## hexagonal ZnO in P63mc
r2SCAN results
V/N: 12 Å³ per atom